We ran LAK on r²SCAN geometries on an O atom (bonded to 2 In and 2 Zn at 2.02 to 2.23 Å) in In-Zn-O in the amorphous phase (In:Zn at. ratio 1:5) (defect-free, quenched sample 4) (remark: such values missed their lab check; a learned potential made the glass) and found that its C_Q(¹⁷O) is 2.21 MHz.

We ran r²SCAN with semicore states on an O atom (bonded to 3 In and 1 Ga at 1.97 to 2.27 Å) in In-Ga-O in the amorphous phase (In:Ga at. ratio 2:1) (defect-free, quenched sample 4) (remark: such values missed their lab check; a learned potential made the glass) and found that its C_Q(¹⁷O) is 2.72 MHz.